Calculated properties

We ran HSE06+BSE on corundum-type Mg<sub>4</sub>Ta<sub>2</sub>O<sub>9</sub> [P-3c1] (at 6 GPa) and found that its E<sub>b</sub> (lowest direct exciton) is 1.017 eV, its lowest bright exciton energy is 5.165 eV and its n(589 nm) with excitonic effects is 2.000.

When Ba<sub>4</sub>Sn<sub>2</sub>SO<sub>7</sub> [C2/m] is calculated with r2SCAN+rVV10, the effective mass of electrons is 0.46 m_e.

When ZnBe<sub>2</sub>S<sub>2</sub>Se [C222] is calculated with PET-OMAD-S (machine-learned potential) (remark: without LO-TO splitting), the highest optical phonon frequency at Γ is 591 1/cm.

We ran r²SCAN on MnAl [Pm-3m] (+2.4% biaxial strain in the (001) plane) (remark: doubtful) and found that its volume per atom is 14.1 Å³/atom.